{"compound": "BaSrPb2Se4", "space_group": "#10", "method": "r²SCAN", "transverse speed of sound in a polycrystal [km/s]": 2.036, "elastic Debye temperature [K]": 212.9}
{"compound": "Ga2Al6N4Sb3As", "space_group": "#8", "system": "+3% uniaxial strain along [010]", "method": "r²SCAN", "volume [Å³/atom]": 18.6}
{"compound": "K5H4Br", "space_group": "#166", "method": "vdW-DF3-opt2", "remark": "doubtful", "hole mass (harmonic mean over directions) [m_e]": 1.577}
{"compound": "Zr4S5Se2Te", "space_group": "P3m1", "system": "at 8 GPa", "method": "SCAN", "remark": "doubtful: the average over energy may be far from the value at the Fermi level itself, and can even change the other way", "density of states within about 0.4 eV of the Fermi level [states/eV per atom]": 0.375}
{"compound": "Cd4OS3", "space_group": "#31", "system": "+3% uniaxial strain along [100], other dimensions held", "method": "PBEsol", "hole mass (harmonic mean over directions) [m_e]": 0.289, "uniaxial stress, positive in tension [GPa]": 2.694}
{"compound": "SrPbCo4C4", "space_group": "I422", "method": "TASK", "density of states within about 0.2 eV of the Fermi level [states/eV per atom]": 0.449}
{"compound": "NbW2Pt2Al4", "space_group": "#21", "system": "at 4 GPa", "method": "r²SCAN", "volume [Å³/atom]": 15.2}
{"compound": "Ba2AlGeP", "space_group": "#11", "system": "on the lattice of Ba2AlSnP", "method": "PBEsol", "calculated smallest direct gap [eV]": 0.289}
{"compound": "La4ZnAg2Ga", "space_group": "#166", "system": "R-3m order with 100% unlike pairs", "method": "PBEsol", "density of states within about 0.4 eV of the Fermi level [states/eV per atom]": 1.020}
{"compound": "PbSnMgSe3", "space_group": "P21/m", "method": "HSE06", "density [g/cm³]": 5.404, "mean distance to the nearest neighbour [Å]": 2.674, "lattice constant a [Å]": 8.985, "lattice constant b [Å]": 4.210, "lattice constant c [Å]": 9.561, "β of the conventional cell [°]": 93.81}
{"compound": "Ti2Mn2Co2AlGe", "space_group": "#115", "method": "PET-OMat-S (machine-learned potential)", "shear modulus (Hill average) [GPa]": 98.68, "Young's modulus (Hill average) [GPa]": 252.0, "elastic constant C11 [GPa]": 320.4, "elastic constant C12 [GPa]": 120.5, "elastic constant C13 [GPa]": 122.8, "elastic constant C33 [GPa]": 320.7}
{"compound": "MoNiAg2Al6", "space_group": "#38", "system": "-2% uniaxial strain along [100]", "method": "PET-MAD-S 1.6 (machine-learned potential)", "energy relative to the unstrained cell [meV/atom]": 3.294, "uniaxial stress, positive in tension [GPa]": -3.464}
{"compound": "CuCoF4", "space_group": "#71", "method": "CHGNet 0.3.0 (machine-learned potential)", "highest zone-centre vibration of the computed cell [cm⁻¹]": 323.1}
{"compound": "C8O4Se2", "space_group": "#58", "method": "DD-RSH-CAM", "calculated smallest direct gap [eV]": 3.326}
{"compound": "PtSnSe3", "space_group": "#12", "system": "+5.4% shear strain between [100] and [010]", "method": "HSE06", "calculated smallest direct gap [eV]": 1.582}
{"compound": "Co2NiCuAl4", "space_group": "#38", "method": "r²SCAN", "volume [Å³/atom]": 11.8}
{"compound": "Ta6ZrRu", "space_group": "#139", "method": "WC", "density of states within about 0.2 eV of the Fermi level [states/eV per atom]": 0.975}
{"compound": "211 MAX phase Ta2AlC", "method": "HSE06", "elastic constant C33 [GPa]": 352.0, "elastic constant C44 [GPa]": 165.5, "Poisson's ratio (Hill average)": 0.242, "longitudinal speed of sound in a polycrystal [km/s]": 5.691, "transverse speed of sound in a polycrystal [km/s]": 3.318, "elastic Debye temperature [K]": 452.2, "measured": "Poisson's ratio = 0.2 (211 MAX phase), longitudinal speed of sound = 5350 m/s (211 MAX phase), transverse speed of sound = 3250 m/s, or 3.25 km/s (211 MAX phase), Debye temperature = 326 K (211 MAX phase, calorimetric)"}
{"compound": "Co4Pd3Ni", "space_group": "#71", "method": "EAM (force field)", "shear modulus (Hill average) [GPa]": 56.67, "Young's modulus (Hill average) [GPa]": 153.5, "Poisson's ratio (Hill average)": 0.354, "longitudinal speed of sound in a polycrystal [km/s]": 5.004, "transverse speed of sound in a polycrystal [km/s]": 2.378, "elastic Debye temperature [K]": 341.3}
{"compound": "VSn2PtSe8", "space_group": "P3m1", "system": "+1.6% uniaxial strain along [0001]", "method": "r2SCAN+rVV10", "net moment [μB/atom]": 0.10}
{"compound": "Ta7Mo", "space_group": "#139", "method": "PET-OMat-S (machine-learned potential)", "lowest optical phonon at the zone centre (negative if imaginary) [cm⁻¹]": 88.15}
{"compound": "BaSr2Mg3O6", "space_group": "#5", "system": "+3% shear strain between [100] and [010]", "method": "vdW-DF2", "hole mass (harmonic mean over directions) [m_e]": 2.872}
{"compound": "LuTaS4", "space_group": "#10", "method": "rVV10", "energy of formation [eV/atom]": -1.47}
{"compound": "Ti5Mo3", "space_group": "#123", "system": "-2.25% uniaxial strain along [001]", "method": "SevenNet-0 (machine-learned potential)", "volume [Å³/atom]": 16.0}